Computed values

| compound | system | functional | remark | result |
|---|---|---|---|---|
| aqueous-phase scission of the Si-O linkage by F⁻ in the Si(CH<sub>3</sub>)(OH)<sub>2</sub>-OSiH<sub>3</sub> cluster representing a low-κ organosilicate dielectric | extra explicit waters: 4, etchant: 1 M, mechanism: associative | ωB97M-V/SMD//B3LYP-D4 | this method missed its lab check | contribution of the gas-phase electronic energy to Δ‡G at T = 25 °C -90.4 kJ/mol; ΔΔG‡_solv (continuum model, 25 °C) 76.0 kJ/mol; ZPE part of the Gibbs barrier (25 °C) 15.2 kJ/mol; thermal enthalpy contribution to the Gibbs free energy of activation at 25 °C -4.7 kJ/mol; contribution of the entropy of activation to ΔG‡ at 25 °C (−TΔS‡) 64.8 kJ/mol |
| aqueous cleavage of the Si-Si bond of SiF-Si at a corner of a ten-atom cage cut from silicon and capped with H, as on a (111) face (a cluster model of silicon) by HF with H3O⁺ | associative reaction path, 1 M etchant as a preformed complex, 3 added explicit waters | ωB97M-V/SMD//B3LYP-D4 | this method missed its lab check | contribution of the gas-phase electronic energy to Δ‡G at T = 25 °C 115.1 kJ/mol; ΔΔG‡_solv (continuum model, 25 °C) -56.0 kJ/mol; ZPE part of the Gibbs barrier (25 °C) 7.7 kJ/mol; thermal enthalpy contribution to the Gibbs free energy of activation at 25 °C 2.5 kJ/mol; contribution of the entropy of activation to ΔG‡ at 25 °C (−TΔS‡) 51.4 kJ/mol |
| aqueous oxidation of the Si-Si bond of SiF3-SiH2CH3 (a cluster model of carbon-doped silicon) by peracetic acid | multistep oxidation in 1 M etchant with 3 extra explicit solvent waters | ωB97M-V/SMD//B3LYP-D4 | this method missed its lab check | contribution of the gas-phase electronic energy to Δ‡G at T = 25 °C 13.8 kJ/mol; ΔΔG‡_solv (continuum model, 25 °C) -16.5 kJ/mol; ZPE part of the Gibbs barrier (25 °C) 3.2 kJ/mol; thermal enthalpy contribution to the Gibbs free energy of activation at 25 °C -1.0 kJ/mol; contribution of the entropy of activation to ΔG‡ at 25 °C (−TΔS‡) 56.5 kJ/mol |
| aqueous oxidation of the Si-H bond of Si-H on the dimer of a nine-atom cage cut from Si(100) and capped with H (a cluster model of silicon) by H2O2 with HCl | 1 mol dm⁻³ preassociated etchant, 3 further water molecules treated explicitly, oxidation in one elementary step | ωB97M-V/SMD//B3LYP-D4 | this method missed its lab check; probably too high, as this functional overestimates saddles with a long O-O bond | contribution of the gas-phase electronic energy to Δ‡G at T = 25 °C 53.8 kJ/mol; ΔΔG‡_solv (continuum model, 25 °C) 37.6 kJ/mol; ZPE part of the Gibbs barrier (25 °C) -8.5 kJ/mol; thermal enthalpy contribution to the Gibbs free energy of activation at 25 °C 4.1 kJ/mol; contribution of the entropy of activation to ΔG‡ at 25 °C (−TΔS‡) 47.5 kJ/mol |
| the aqueous cleavage of the Si-Si bond of SiF2-Si on an edge of a ten-atom cage cut from silicon and capped with H, as on a (100) face (a cluster model of silicon) by HF2⁻ with NH4⁺ | 3 further explicit waters, etchant at 1 mol/L, its parts already together, associative path | ωB97M-V/SMD//B3LYP-D4 | this method missed its lab check | contribution of the gas-phase electronic energy to Δ‡G at T = 25 °C 7.1 kJ/mol; ΔΔG‡_solv (continuum model, 25 °C) -11.9 kJ/mol; ZPE part of the Gibbs barrier (25 °C) -2.1 kJ/mol; thermal enthalpy contribution to the Gibbs free energy of activation at 25 °C 0.6 kJ/mol; contribution of the entropy of activation to ΔG‡ at 25 °C (−TΔS‡) 53.9 kJ/mol |
| aqueous-phase scission of the silicon–oxygen bond in Si(OSiH<sub>3</sub>)<sub>2</sub>(OH)-OSiH<sub>3</sub> (a molecular model for SiO<sub>2</sub>) by the NH<sub>2</sub>O⁻ ion | extra explicit waters: 3, etchant: 1 M, mechanism: associative | ωB97M-V/SMD//B3LYP-D4 | this method missed its lab check; a lower path may exist; B3LYP-D4 and ωB97M-V disagree, so the saddle may be misplaced | contribution of the gas-phase electronic energy to Δ‡G at T = 25 °C 83.1 kJ/mol; ΔΔG‡_solv (continuum model, 25 °C) -40.7 kJ/mol |
| H<sub>3</sub>O⁺-assisted hydrolysis of WO<sub>2</sub>(OH)–OWO<sub>2</sub>OH (a cluster mimicking WO<sub>3</sub>) at the W–O bond in water | no additional explicit H2O molecules, 1 mol/L etchant, hydrolytic route | ωB97M-V/SMD//B3LYP-D4 | this method missed its lab check; rough, as its top isn't a saddle; the metal has fewer neighbors than in many solids, so may react far more easily than its film; the metal may hold too few waters; with so few waters the barrier may be far off; ωB97M-V's barriers on metals are below measured ones; forms with a further bridge, which can be much lower, were left out | contribution of the gas-phase electronic energy to Δ‡G at T = 25 °C 62.3 kJ/mol; ΔΔG‡_solv (continuum model, 25 °C) -29.0 kJ/mol; ZPE part of the Gibbs barrier (25 °C) -2.2 kJ/mol; thermal enthalpy contribution to the Gibbs free energy of activation at 25 °C -1.5 kJ/mol; contribution of the entropy of activation to ΔG‡ at 25 °C (−TΔS‡) 3.1 kJ/mol |
| OH⁻-induced cleavage of the Si-C bond of SiF<sub>3</sub>-C<sub>6</sub>H<sub>5</sub> in water (cluster model of an as-deposited or plasma-treated low-k film) | extra explicit waters: 3, etchant: 1 M, mechanism: associative | ωB97M-V/SMD//B3LYP-D4 | this method missed its lab check | contribution of the gas-phase electronic energy to Δ‡G at T = 25 °C 143.2 kJ/mol; ΔΔG‡_solv (continuum model, 25 °C) -6.1 kJ/mol; ZPE part of the Gibbs barrier (25 °C) -10.5 kJ/mol; thermal enthalpy contribution to the Gibbs free energy of activation at 25 °C -4.3 kJ/mol; contribution of the entropy of activation to ΔG‡ at 25 °C (−TΔS‡) 9.6 kJ/mol |